* Na2S6SnY2 [C2/m, #12]: r2SCAN + SOC r2SCAN gap with SOC 1.77 eV